Computed values

When TiO₂ (101) (P4₂/mnm) with a LaAlO₃ (0001) (R3̄c) overlayer is calculated with r²SCAN+rVV10, the work of separation is 1.91 J/m², the shortest distance across is 1.88 Å and the interface dipole is -1.06 eV.

When a (011) slab of yttrium molybdenum silicide Y₂Mo₃Si₄ (P2₁/c) is calculated with r²SCAN, the surface energy is 1.95 J/m2.

We ran r²SCAN+rVV10 with HSE06 band edges on P63mc InN(10-10) on I-42m Ag2ZnSnS4(001) and found that its valence offset (film less substrate) is -0.202 eV and its conduction offset (film less substrate) is -0.842 eV.

When P63/mmc Hf(0001) on P21/c SrBiO3(10-1) is calculated with r²SCAN+rVV10 with HSE06 band edges (remark: this method failed a lab check: a barrier's change between two metals on one substrate), the electron barrier is -0.249 eV and the hole barrier is 1.34 eV.

We ran r²SCAN+rVV10 on P2/c ZnWO4(110) on P21/c Mg3P2O8(011), fit 2 and found that its work of separation is 0.703 J/m², its shortest distance across is 1.97 Å and its interface dipole is -0.866 eV.

We ran r²SCAN+rVV10 on Fm-3m TiN(100) on R-3m NaInSe2(01-12) and found that its shortest distance across is 2.66 Å and its interface dipole is -2.13 eV.

We ran r²SCAN on the yttrium nickel germanide Y₄NiGe₈ (Pmm2) and found that its bulk modulus is 84 GPa.

When BAs (110) (F4̄3m) with a Ti₂AlC (0001) (P6₃/mmc) overlayer is calculated with r²SCAN+rVV10, the shortest distance across is 2.20 Å and the interface dipole is -0.0470 eV.